First-principles data

Compound & Space group & System & Method & Remark & Result \\
\hline
rock salt Zn0.67Mg0.33O with S on 8.33% of the anion sites & - & cell and ions relaxed to zero stress, single Zn$_{32}$Mg$_{16}$O$_{44}$S$_{4}$ SQS cell & HSE06 on r2SCAN+rVV10 geometries & this method missed its lab check & calculated band gap (counting any defect levels) 3.0 eV \\
otherwise clean AlN(10-10) & - & reaction NH3(g) + C2H5* → NH2* + C2H6(g) (exchange with a surface group; the molecule's H atom bonds to the surface group's C atom, and the rest of the molecule stays on the surface) at a surface Al atom, a neighbouring N bears H, 1.23 nm² cell & transition-state theory on rev-vdW-DF2//r2SCAN+rVV10 & not checked against measurements & base-10 logarithm of the forward reaction rate (s⁻¹ per vacant site) for the gaseous reactant at 1 Torr and 1100 °C 4.1; base-10 logarithm of the forward reaction rate (s⁻¹ per vacant site) for the gaseous reactant at 1 Torr and 1350 °C 4.0; base-10 logarithm of the forward reaction rate (s⁻¹ per vacant site) for the gaseous reactant at 1 Torr and 1600 °C 3.9; log10 of the rate constant (s⁻¹) for reaction from the adsorbed state at 1100 °C 8.0; log10 of the rate constant (s⁻¹) for reaction from the adsorbed state at 1350 °C 8.8; log10 of the rate constant (s⁻¹) for reaction from the adsorbed state at 1600 °C 9.4 \\
amorphous In-Ga-Zn-O (In:Ga:Zn = 4:1:1) & - & In atom (bonded to 6 O; 3.73 Å from the defect) at interstitial H (charge -1; as H on metal; nearest metals Zn at 1.6 Å, In at 1.9 Å, Ga at 2.8 Å, In at 2.9 Å and Ga at 3.0 Å) & DFT (r2SCAN) & not checked against measurements; a learned potential made the glass; usually not the lowest form at this charge; includes a lasting rearrangement of the glass; without the cell's charged background, about 0.2 eV higher per unit of positive charge; with the core hole its sign may differ & In 1s BE shift (initial state only) vs. mean In BE of the defect-free film -0.44 eV; initial-state In 1s core-level binding energy shift relative to the same atom in the defect-free structure -0.10 eV \\
bare Mo(110) & - & band of the antisymmetric C-H stretch of CH3 bonded to Si (2 modes per cell) at the reacting site before the step Cl* + SiMe3* → SiMe3Cl (earlier: SiMe3Cl dissociates at its bond to Cl), 1.1 nm² cell & r2SCAN+rVV10 & such values missed their lab check in r2SCAN+rVV10 & harmonic vibrational frequency of the band's lowest mode 3083 cm-1; highest harmonic normal-mode frequency within the band 3109 cm-1 \\
C$_{2}$H$_{4}$ adsorbate on the clean (0001) surface of titanium & - & molecular adsorption, coverage 0.84 nm⁻² & r2SCAN+rVV10 & the slab's magnetism is unchecked; the slab's magnetism is probably much exaggerated; at best metastable, as a reacted form is lower in r2SCAN+rVV10 & surface deformation energy 0.15 eV; energy cost of distorting the adsorbate from its free geometry to its adsorbed geometry 2.77 eV; interaction energy of adsorbate and substrate frozen in their adsorbed geometries -5.25 eV; nonlocal dispersion contribution to the adsorption energy -0.26 eV; adsorption-induced change in zero-point energy -0.03 eV; ω$_{max}$ of the adsorbate (harmonic) 3004 cm-1 \\
C & Fd-3m & Zn on C's site, net spin 3 μB at charge +1 and 2 μB at charge 0 & DD-r2SCAN & the spin is unsure; such barriers missed their lab check, and real ones can be far lower & ΔE$_{b}$ for hole capture, q = 0 (classical, from potential energy curves along the configuration coordinate) 0.96 eV; Marcus barrier for hole capture in charge state 0 1.01 eV \\
the reaction Ni(iPr-dad)2* → Ni(iPr-dad)* + iPr-dad* on Al/Ni-terminated NiAl(110) precovered with 1.8 CH3CH(CH2)CH3 per nm² & - & 1.64 nm² cell, iPr-dad: 1,4-diisopropyl-1,4-diazabutadiene & harmonic transition-state theory on rev-vdW-DF2 & this method missed its lab check on clean surfaces' barriers; DFT didn't follow the whole path; may be too fast, as any rise to the separated fragments isn't counted & lg(k$_{fwd}$/s⁻¹) at 200 °C 1.4; lg(k$_{fwd}$/s⁻¹) at 300 °C 3.0; lg(k$_{fwd}$/s⁻¹) at 400 °C 4.2 \\
Al & Fm-3m & cleavage through a sheet of Ir on Al sites in the (111) plane, 3.63 Ir per nm² or 1 per 4 primitive cells of the plane, neutral cell, cut between atomic planes 2.30 Å apart, with Ir in the crystal before cleaving & DFT (r2SCAN) & estimated from the stress that remains & out-of-plane expansion at the sheet -0.14 Å \\
a-InGaO (In:Ga = 3:1) & - & O atom (neighbours In at 2.14 Å (which has 5 O), In at 2.17 Å (6 O), In at 2.26 Å (6 O), In at 2.40 Å (6 O)), melt-quench model no. 4, without defects, 1 eV smearing, energy calibration from the experimental ZnO peak position & r2SCAN with half a core hole & such values missed their lab check; a learned potential made the glass & O K-edge absorption onset at a cross section of 0.25 Mb 531.40 eV; O K-edge XAS centroid (528–548 eV) 538.09 eV; location of the 1st of 2 maxima in the O K-edge absorption cross-section 533.3 eV; photon energy of O K-edge absorption peak 2 of 2 537.1 eV \\
Re_2 cluster on monolayer MoTe$_{2}$ & - & - & r2SCAN+rVV10 & this method missed its lab check; reactions weren't searched for, so a lower one may exist & energy of the configuration with broken surface bonds relative to the lowest-energy intact one -5.95 eV \\
amorphous Ga$_{2}$O$_{3}$ (a-Ga$_{2}$O$_{3}$) & - & O atom (bonded to 2 Ga; to 3 Ga without the defect; 3.18 Å from the defect) at interstitial H (charge -1; as a hydroxyl; nearest metals Ga at 2.5 Å, Ga at 2.5 Å, Ga at 2.7 Å, Ga at 2.9 Å and Ga at 3.1 Å) & DFT (r2SCAN) & not checked against measurements; a learned potential made the glass; metals trap two of the electrons; without the cell's charged background, about 0.2 eV higher per unit of positive charge; with the core hole its sign may differ & O 1s BE shift (initial state only) vs. mean O BE of the defect-free film -0.35 eV; initial-state O 1s core-level binding energy shift relative to the same atom in the defect-free structure -0.04 eV \\
monoclinic zirconium(IV) oxide & - & Cl dopant on an O site paired with a Sc dopant on a Zr site, charge +1, spin 1/2, on the O site with 3 Zr at a mean 2.09 Å, about C1 symmetry, nucleus: Sc with 6 O at 2.01 to 2.30 Å and 1 Cl at 2.41 Å, part of the defect, 2.3 Å from the atom with the most spin & r2SCAN on HSE06 geometries & not checked against measurements; this charge is never the stable one; the sign means little, as η is near 1 & scandium-45 quadrupole coupling constant (QCC) 18.3 MHz \\